Relaxed structures from a DFT study of Sn on Pt's site at the 1/2⟨110⟩ 60° dislocation in Pt (Fm-3m)

They can include metastable forms and reference structures, such as a clean host or a free molecule. Learned potentials proposed many of the starting structures, and made any amorphous part.

The defect in the dipole's cell (Pt629Sn), relaxed in PBEsol with the first 426 atoms held:
630
Lattice="42.2779 0 -0.6929 1.1936 27.1104 0.6847 0 0 8.3149" pbc="T T T"
Pt 19.886 1.14 -0.294
Pt 40.86 10.074 -0.264
Pt 42.398 12.442 -0.335
Pt 14.929 1.365 -0.198
Pt 23.306 5.441 -0.23
Pt 25.012 7.633 -0.173
Pt 39.349 7.726 -0.17
Pt 36.134 9.88 -0.16
Pt 37.696 12.225 -0.211
Pt 41.211 3.319 -0.053
Pt 37.839 5.403 -0.083
Pt 29.799 7.508 -0.136
Pt 34.577 7.553 -0.115
Pt 31.403 9.778 -0.118
Pt 26.667 9.852 -0.117
Pt 28.278 12.093 -0.078
Pt 32.986 12.081 -0.124
Pt 23.578 12.271 -0.046
Pt 25.168 14.496 0.01
Pt 20.491 14.74 0.061
Pt 22.11 16.962 0.119
Pt 6.497 8.136 0.16
Pt 19.104 19.406 0.208
Pt 20.867 21.591 0.25
Pt 3.283 10.302 0.276
Pt 1.832 7.935 0.397
Pt 19.376 26.111 0.375
Pt 3.902 3.552 0.641
Pt 0.425 5.613 0.55
Pt 2.385 1.282 0.67
Pt 5.384 5.79 0.67
Pt 7.409 1.505 0.841
Pt 17.409 1.259 1.143
Pt 40.049 12.33 1.115
Pt 41.607 14.702 1.062
Pt 12.444 1.446 1.191
Pt 19.124 3.394 1.151
Pt 9.064 3.68 1.159
Pt 20.866 5.542 1.173
Pt 15.929 5.752 1.247
Pt 27.405 7.556 1.227
Pt 22.625 7.728 1.214
Pt 41.734 7.829 1.162
Pt 38.498 9.97 1.181
Pt 35.341 12.139 1.224
Pt 14.135 3.605 1.255
Pt 40.266 5.507 1.277
Pt 10.762 5.854 1.346
Pt 32.19 7.507 1.269
Pt 36.963 7.631 1.253
Pt 17.899 7.949 1.26
Pt 13.284 8.148 1.343
Pt 29.034 9.793 1.27
Pt 33.769 9.811 1.255
Pt 24.306 9.941 1.27
Pt 19.616 10.17 1.302
Pt 30.632 12.061 1.289
Pt 25.925 12.167 1.324
Pt 42.171 1.156 1.377
Pt 8.763 8.133 1.436
Pt 14.958 10.408 1.369
Pt 21.236 12.392 1.36
Pt 16.558 12.638 1.411
Pt 22.828 14.614 1.423
Pt 2.049 26.11 1.411
Pt 7.009 26.345 1.436
Pt 10.299 10.499 1.458
Pt 11.866 12.784 1.473
Pt 18.149 14.861 1.467
Pt 13.451 15.044 1.499
Pt 8.742 15.061 1.545
Pt 19.773 17.083 1.526
Pt 15.062 17.283 1.539
Pt 10.327 17.362 1.539
Pt 7.154 19.589 1.536
Pt 3.893 21.74 1.505
Pt 8.726 21.892 1.52
Pt 5.439 24.047 1.453
Pt 5.625 10.413 1.583
Pt 7.17 12.741 1.56
Pt 4.032 14.919 1.631
Pt 5.595 17.263 1.58
Pt 21.477 19.298 1.577
Pt 2.381 19.417 1.591
Pt 16.719 19.502 1.596
Pt 11.931 19.631 1.558
Pt 13.566 21.857 1.617
Pt 10.327 24.161 1.561
Pt 4.186 8.041 1.68
Pt 0.937 10.184 1.742
Pt 2.468 12.557 1.679
Pt 0.869 17.07 1.684
Pt 18.426 21.693 1.653
Pt 20.14 23.853 1.695
Pt 15.229 24.049 1.711
Pt 21.849 25.993 1.715
Pt 11.971 26.372 1.709
Pt 16.908 26.219 1.792
Pt 2.878 5.714 1.933
Pt 1.406 3.435 2.005
Pt 4.893 1.414 2.082
Pt 6.46 3.672 2.175
Pt 42.398 12.442 2.437
Pt 19.886 1.14 2.478
Pt 9.943 1.492 2.474
Pt 21.594 3.28 2.498
Pt 23.306 5.441 2.541
Pt 40.859 10.074 2.507
Pt 14.929 1.365 2.573
Pt 16.637 3.508 2.587
Pt 18.411 5.65 2.59
Pt 8.079 5.824 2.644
Pt 29.799 7.508 2.636
Pt 25.012 7.633 2.599
Pt 39.349 7.726 2.602
Pt 20.252 7.835 2.617
Pt 36.134 9.88 2.612
Pt 32.986 12.081 2.648
Pt 37.696 12.225 2.561
Pt 41.211 3.319 2.719
Pt 11.615 3.668 2.662
Pt 37.839 5.403 2.688
Pt 13.394 5.828 2.683
Pt 34.577 7.553 2.657
Pt 15.576 8.061 2.684
Pt 31.403 9.778 2.654
Pt 26.667 9.852 2.654
Pt 21.955 10.049 2.667
Pt 17.285 10.295 2.717
Pt 28.278 12.093 2.694
Pt 23.578 12.271 2.726
Pt 11.017 8.177 2.773
Pt 12.629 10.482 2.798
Pt 18.898 12.518 2.77
Pt 14.214 12.732 2.826
Pt 25.168 14.496 2.782
Pt 20.491 14.74 2.833
Pt 2.986 23.939 2.84
Pt 4.534 26.236 2.789
Pt 6.497 8.136 2.932
Pt 7.97 10.47 2.898
Pt 9.519 12.784 2.899
Pt 15.803 14.967 2.87
Pt 11.096 15.078 2.904
Pt 22.11 16.962 2.891
Pt 17.423 17.193 2.923
Pt 7.96 17.331 2.938
Pt 12.695 17.344 2.923
Pt 4.767 19.512 2.939
Pt 9.541 19.634 2.925
Pt 1.466 21.637 2.916
Pt 6.312 21.83 2.886
Pt 11.142 21.902 2.95
Pt 7.883 24.131 2.87
Pt 9.486 26.403 2.935
Pt 3.283 10.302 3.048
Pt 4.817 12.664 3.001
Pt 6.387 15.004 2.968
Pt 3.231 17.173 3.01
Pt 19.104 19.406 2.98
Pt 14.325 19.58 2.967
Pt 20.867 21.591 3.021
Pt 15.994 21.783 3.035
Pt 12.779 24.121 3.044
Pt 1.679 14.814 3.077
Pt 17.681 23.958 3.103
Pt 19.376 26.111 3.147
Pt 1.832 7.935 3.169
Pt 14.443 26.308 3.173
Pt 0.425 5.613 3.322
Pt 2.385 1.282 3.441
Pt 3.902 3.552 3.412
Pt 5.385 5.79 3.442
Pt 7.409 1.505 3.613
Pt 41.607 14.702 3.833
Pt 17.409 1.259 3.915
Pt 19.124 3.394 3.923
Pt 9.064 3.68 3.931
Pt 20.866 5.543 3.944
Pt 41.734 7.829 3.933
Pt 40.049 12.33 3.886
Pt 12.444 1.446 3.963
Pt 14.135 3.605 4.027
Pt 40.266 5.507 4.048
Pt 15.929 5.752 4.018
Pt 32.19 7.507 4.04
Pt 27.405 7.556 3.998
Pt 36.963 7.631 4.025
Pt 22.625 7.728 3.986
Pt 17.9 7.949 4.032
Pt 29.034 9.793 4.042
Pt 33.769 9.811 4.026
Pt 24.306 9.941 4.042
Pt 38.498 9.97 3.953
Pt 35.341 12.139 3.996
Pt 42.171 1.156 4.149
Pt 10.763 5.854 4.118
Pt 13.284 8.148 4.114
Pt 19.616 10.17 4.074
Pt 14.958 10.408 4.14
Pt 30.632 12.061 4.061
Pt 25.925 12.167 4.095
Pt 21.236 12.392 4.132
Pt 8.763 8.133 4.208
Pt 10.299 10.499 4.23
Pt 16.558 12.638 4.183
Pt 11.866 12.784 4.245
Pt 22.828 14.614 4.195
Pt 18.149 14.861 4.239
Pt 5.439 24.047 4.225
Pt 2.049 26.11 4.182
Pt 7.009 26.345 4.208
Pt 7.17 12.741 4.331
Pt 13.451 15.044 4.271
Pt 8.742 15.061 4.316
Pt 19.773 17.083 4.298
Pt 15.062 17.283 4.311
Pt 10.327 17.362 4.311
Pt 21.477 19.298 4.349
Pt 7.153 19.589 4.308
Pt 11.931 19.631 4.33
Pt 3.893 21.74 4.277
Pt 8.726 21.892 4.292
Pt 10.327 24.161 4.332
Pt 5.625 10.413 4.355
Pt 2.468 12.557 4.45
Pt 4.032 14.919 4.403
Pt 5.595 17.263 4.352
Pt 2.381 19.417 4.362
Pt 16.719 19.502 4.367
Pt 18.426 21.693 4.425
Pt 13.566 21.857 4.389
Pt 4.186 8.041 4.452
Pt 0.937 10.184 4.514
Pt 0.869 17.07 4.456
Pt 20.14 23.853 4.467
Pt 15.229 24.049 4.482
Pt 21.849 25.992 4.487
Pt 11.971 26.372 4.48
Pt 16.908 26.219 4.564
Pt 2.878 5.714 4.705
Pt 1.406 3.435 4.777
Pt 4.894 1.414 4.854
Pt 6.46 3.672 4.947
Pt 19.886 1.14 5.25
Pt 9.943 1.492 5.246
Pt 42.398 12.442 5.208
Pt 14.929 1.365 5.345
Pt 21.594 3.28 5.27
Pt 23.306 5.441 5.313
Pt 40.859 10.074 5.279
Pt 37.696 12.225 5.332
Pt 16.638 3.508 5.359
Pt 11.615 3.668 5.433
Pt 18.412 5.65 5.362
Pt 8.079 5.824 5.416
Pt 29.799 7.508 5.408
Pt 25.012 7.633 5.37
Pt 34.577 7.553 5.428
Pt 39.349 7.726 5.373
Pt 20.252 7.835 5.389
Pt 31.403 9.778 5.425
Pt 26.667 9.852 5.426
Pt 36.134 9.88 5.384
Pt 21.955 10.049 5.439
Pt 32.986 12.081 5.419
Pt 41.211 3.319 5.491
Pt 37.839 5.403 5.46
Pt 13.394 5.828 5.455
Pt 15.576 8.061 5.456
Pt 11.017 8.177 5.545
Pt 17.285 10.295 5.489
Pt 28.278 12.093 5.466
Pt 23.578 12.271 5.498
Pt 18.898 12.518 5.542
Pt 12.629 10.482 5.569
Pt 14.214 12.732 5.597
Pt 25.168 14.495 5.554
Pt 20.491 14.74 5.604
Pt 15.803 14.967 5.641
Pt 2.986 23.939 5.612
Pt 7.883 24.131 5.642
Pt 4.534 26.236 5.56
Pt 6.497 8.136 5.703
Pt 7.97 10.47 5.67
Pt 9.519 12.784 5.67
Pt 6.387 15.004 5.739
Pt 11.096 15.078 5.675
Pt 22.11 16.962 5.663
Pt 17.423 17.193 5.695
Pt 7.96 17.331 5.71
Pt 12.695 17.344 5.695
Pt 4.767 19.512 5.711
Pt 9.541 19.634 5.697
Pt 14.325 19.58 5.739
Pt 1.465 21.637 5.688
Pt 6.312 21.83 5.658
Pt 11.142 21.902 5.722
Pt 9.486 26.403 5.706
Pt 3.283 10.302 5.819
Pt 4.817 12.664 5.772
Pt 1.679 14.814 5.848
Pt 3.231 17.173 5.782
Pt 19.104 19.406 5.751
Pt 20.867 21.591 5.793
Pt 15.994 21.783 5.807
Pt 12.779 24.121 5.815
Pt 1.832 7.935 5.94
Pt 17.68 23.958 5.875
Pt 19.376 26.111 5.919
Pt 14.443 26.308 5.944
Pt 0.425 5.613 6.093
Pt 2.385 1.282 6.213
Pt 3.902 3.552 6.184
Pt 5.385 5.79 6.213
Pt 7.409 1.505 6.384
Pt 41.607 14.702 6.605
Pt 17.409 1.259 6.687
Pt 12.444 1.446 6.735
Pt 19.124 3.394 6.695
Pt 9.064 3.68 6.702
Pt 20.866 5.543 6.716
Pt 41.734 7.829 6.705
Pt 38.498 9.97 6.725
Pt 40.049 12.33 6.658
Pt 14.135 3.605 6.798
Pt 40.266 5.507 6.82
Pt 15.929 5.752 6.79
Pt 32.19 7.507 6.812
Pt 27.405 7.556 6.77
Pt 36.963 7.631 6.797
Pt 22.625 7.728 6.758
Pt 17.9 7.949 6.803
Pt 29.034 9.793 6.814
Pt 33.769 9.811 6.798
Pt 24.306 9.941 6.814
Pt 19.616 10.17 6.846
Pt 30.632 12.061 6.832
Pt 35.341 12.139 6.768
Pt 42.171 1.156 6.921
Pt 10.762 5.854 6.889
Pt 13.284 8.148 6.886
Pt 14.958 10.408 6.912
Pt 25.925 12.167 6.867
Pt 21.236 12.392 6.904
Pt 8.763 8.133 6.98
Pt 10.299 10.499 7.002
Pt 16.558 12.638 6.954
Pt 11.866 12.784 7.017
Pt 22.828 14.614 6.966
Pt 18.149 14.861 7.011
Pt 13.451 15.044 7.042
Pt 3.893 21.74 7.048
Pt 5.439 24.047 6.996
Pt 2.049 26.11 6.954
Pt 7.009 26.345 6.979
Pt 5.625 10.413 7.126
Pt 7.17 12.741 7.103
Pt 8.742 15.061 7.088
Pt 19.773 17.083 7.07
Pt 5.595 17.263 7.123
Pt 15.062 17.283 7.083
Pt 10.327 17.362 7.083
Pt 21.477 19.298 7.12
Pt 2.381 19.417 7.134
Pt 16.719 19.502 7.139
Pt 7.153 19.589 7.08
Pt 11.931 19.631 7.101
Pt 8.726 21.892 7.063
Pt 10.327 24.161 7.104
Pt 4.186 8.041 7.224
Pt 2.468 12.557 7.222
Pt 4.032 14.919 7.174
Pt 0.869 17.07 7.227
Pt 18.426 21.693 7.196
Pt 13.566 21.857 7.16
Pt 20.14 23.853 7.239
Pt 0.937 10.184 7.286
Pt 15.229 24.049 7.254
Pt 21.849 25.992 7.259
Pt 16.908 26.219 7.336
Pt 11.971 26.372 7.252
Pt 1.406 3.435 7.549
Pt 2.878 5.714 7.477
Pt 4.893 1.414 7.625
Pt 6.46 3.672 7.718
Pt 9.943 1.492 8.018
Pt 21.594 3.28 8.042
Pt 16.637 3.508 8.131
Pt 18.411 5.65 8.134
Pt 11.615 3.668 8.205
Pt 8.079 5.824 8.187
Pt 13.393 5.828 8.227
Pt 20.252 7.835 8.16
Pt 15.576 8.061 8.227
Pt 21.955 10.049 8.211
Pt 11.017 8.177 8.317
Pt 17.285 10.295 8.261
Pt 12.629 10.482 8.341
Pt 18.898 12.518 8.314
Pt 4.533 26.236 8.332
Pt 7.97 10.47 8.442
Pt 14.214 12.732 8.369
Pt 9.519 12.784 8.442
Pt 15.803 14.967 8.413
Pt 11.096 15.078 8.447
Pt 6.312 21.83 8.429
Pt 2.986 23.939 8.384
Pt 7.883 24.131 8.414
Pt 4.817 12.664 8.544
Pt 6.387 15.004 8.511
Pt 17.423 17.193 8.467
Pt 7.96 17.331 8.482
Pt 12.695 17.344 8.467
Pt 4.767 19.512 8.483
Pt 9.541 19.634 8.468
Pt 14.325 19.58 8.511
Pt 1.465 21.637 8.46
Pt 11.142 21.902 8.493
Pt 9.485 26.403 8.478
Pt 1.679 14.814 8.62
Pt 3.231 17.173 8.554
Pt 15.994 21.783 8.578
Pt 17.68 23.958 8.647
Pt 12.779 24.121 8.587
Pt 14.443 26.308 8.716
Pt 24.827 0.923 -0.365
Pt 29.763 0.762 -0.279
Pt 26.506 3.092 -0.284
Pt 39.261 14.585 -0.26
Pt 28.167 5.282 -0.192
Pt 31.408 2.971 -0.134
Pt 33.006 5.247 -0.097
Pt 29.861 14.352 -0.051
Pt 34.558 14.399 -0.139
Pt 34.726 0.803 -0.016
Pt 39.682 1.036 0.009
Pt 36.297 3.102 -0.033
Pt 31.433 16.636 -0.036
Pt 32.977 19.016 -0.018
Pt 26.772 16.728 0.054
Pt 28.455 18.991 0.083
Pt 30.766 21.247 0.088
Pt 23.829 19.179 0.162
Pt 25.762 21.381 0.179
Sn 32.599 23.347 0.244
Pt 27.569 23.538 0.18
Pt 29.279 25.696 0.241
Pt 22.607 23.741 0.271
Pt 24.321 25.883 0.284
Pt 34.304 25.603 0.592
Pt 39.343 25.868 0.745
Pt 36.387 21.34 0.775
Pt 37.841 23.597 0.778
Pt 42.8 23.827 0.779
Pt 41.311 21.533 0.867
Pt 27.292 0.835 1.03
Pt 22.358 1.026 1.049
Pt 39.906 19.207 1.02
Pt 24.052 3.18 1.092
Pt 38.449 16.839 1.14
Pt 28.955 3.022 1.154
Pt 30.592 5.236 1.246
Pt 25.738 5.355 1.161
Pt 36.912 14.475 1.191
Pt 35.245 18.992 1.25
Pt 32.243 0.722 1.263
Pt 33.846 3.006 1.324
Pt 35.418 5.313 1.308
Pt 32.209 14.354 1.295
Pt 33.761 16.669 1.292
Pt 37.195 0.91 1.401
Pt 38.747 3.205 1.353
Pt 27.512 14.403 1.368
Pt 29.099 16.652 1.398
Pt 30.728 18.942 1.423
Pt 24.443 16.838 1.476
Pt 26.157 19.071 1.511
Pt 28.252 21.307 1.533
Pt 33.72 21.301 1.568
Pt 23.308 21.481 1.604
Pt 30.057 23.464 1.558
Pt 25.079 23.632 1.612
Pt 26.795 25.781 1.631
Pt 31.766 25.645 1.734
Pt 35.305 23.463 2.046
Pt 36.832 25.732 2.108
Pt 41.839 25.992 2.12
Pt 40.33 23.715 2.181
Pt 42.278 19.314 2.335
Pt 38.869 21.43 2.258
Pt 24.824 0.924 2.407
Pt 40.794 16.958 2.446
Pt 29.753 0.781 2.502
Pt 26.503 3.094 2.487
Pt 39.261 14.586 2.511
Pt 37.553 19.101 2.504
Pt 31.406 2.976 2.637
Pt 28.167 5.283 2.579
Pt 34.558 14.401 2.633
Pt 36.107 16.727 2.605
Pt 36.289 3.095 2.739
Pt 33.006 5.247 2.675
Pt 29.86 14.351 2.721
Pt 31.431 16.63 2.737
Pt 34.713 0.791 2.757
Pt 39.682 1.036 2.781
Pt 26.771 16.728 2.826
Pt 32.974 19.001 2.753
Pt 28.455 18.989 2.856
Pt 23.831 19.179 2.933
Pt 30.928 21.27 2.857
Pt 25.775 21.381 2.954
Pt 32.649 23.435 3.006
Pt 27.552 23.542 2.963
Pt 22.603 23.74 3.042
Pt 29.276 25.698 3.016
Pt 24.318 25.883 3.055
Pt 34.31 25.617 3.362
Pt 42.802 23.827 3.55
Pt 39.347 25.867 3.518
Pt 36.373 21.348 3.55
Pt 41.313 21.532 3.637
Pt 37.847 23.594 3.554
Pt 27.285 0.84 3.801
Pt 22.356 1.026 3.821
Pt 39.907 19.205 3.789
Pt 28.951 3.031 3.929
Pt 24.052 3.18 3.864
Pt 25.737 5.355 3.933
Pt 38.449 16.84 3.91
Pt 32.238 0.725 4.035
Pt 30.593 5.239 4.019
Pt 36.911 14.479 3.961
Pt 35.242 19.004 4.025
Pt 33.845 3.005 4.096
Pt 38.744 3.204 4.124
Pt 35.419 5.311 4.079
Pt 27.513 14.404 4.14
Pt 32.209 14.352 4.067
Pt 33.761 16.669 4.065
Pt 37.193 0.908 4.172
Pt 29.099 16.655 4.17
Pt 24.443 16.837 4.248
Pt 30.724 18.952 4.194
Pt 26.158 19.072 4.283
Pt 28.314 21.315 4.293
Pt 33.663 21.315 4.305
Pt 30.095 23.469 4.314
Pt 23.311 21.479 4.375
Pt 25.068 23.634 4.385
Pt 26.792 25.784 4.403
Pt 31.779 25.639 4.494
Pt 35.282 23.457 4.814
Pt 36.839 25.725 4.881
Pt 41.843 25.993 4.891
Pt 38.875 21.427 5.027
Pt 40.341 23.715 4.951
Pt 42.278 19.314 5.107
Pt 24.824 0.924 5.179
Pt 40.794 16.957 5.218
Pt 29.755 0.776 5.263
Pt 26.503 3.094 5.261
Pt 39.261 14.585 5.283
Pt 37.557 19.096 5.272
Pt 31.407 2.974 5.409
Pt 33.006 5.247 5.446
Pt 28.167 5.284 5.352
Pt 34.558 14.4 5.404
Pt 36.108 16.725 5.376
Pt 34.719 0.791 5.528
Pt 36.29 3.095 5.511
Pt 29.861 14.352 5.492
Pt 31.432 16.635 5.507
Pt 32.979 19.002 5.525
Pt 39.682 1.036 5.552
Pt 26.771 16.728 5.598
Pt 28.454 18.99 5.625
Pt 30.948 21.277 5.627
Pt 23.83 19.179 5.705
Pt 25.775 21.382 5.718
Pt 27.561 23.544 5.717
Pt 32.658 23.445 5.793
Pt 22.605 23.74 5.815
Pt 29.284 25.7 5.783
Pt 24.319 25.884 5.829
Pt 34.327 25.622 6.132
Pt 36.394 21.341 6.317
Pt 37.861 23.595 6.316
Pt 42.803 23.828 6.323
Pt 39.35 25.869 6.289
Pt 41.314 21.533 6.411
Pt 27.292 0.837 6.572
Pt 22.357 1.026 6.593
Pt 24.052 3.179 6.637
Pt 39.907 19.206 6.562
Pt 28.957 3.021 6.702
Pt 25.737 5.355 6.705
Pt 36.912 14.475 6.732
Pt 38.449 16.838 6.683
Pt 32.248 0.725 6.808
Pt 30.593 5.236 6.791
Pt 35.418 5.312 6.85
Pt 32.209 14.355 6.838
Pt 33.761 16.668 6.838
Pt 35.251 18.99 6.796
Pt 37.194 0.908 6.944
Pt 33.848 3.007 6.867
Pt 38.747 3.205 6.895
Pt 27.513 14.403 6.911
Pt 29.1 16.654 6.942
Pt 24.444 16.838 7.019
Pt 30.728 18.949 6.961
Pt 33.687 21.288 7.036
Pt 26.157 19.072 7.053
Pt 28.255 21.309 7.051
Pt 23.309 21.481 7.146
Pt 30.074 23.467 7.069
Pt 25.082 23.634 7.156
Pt 26.799 25.782 7.173
Pt 31.792 25.629 7.277
Pt 35.296 23.443 7.582
Pt 40.332 23.715 7.726
Pt 36.828 25.722 7.653
Pt 41.84 25.992 7.664
Pt 38.872 21.429 7.801
Pt 42.278 19.314 7.879
Pt 40.794 16.958 7.99
Pt 37.557 19.095 8.046
Pt 36.109 16.717 8.149
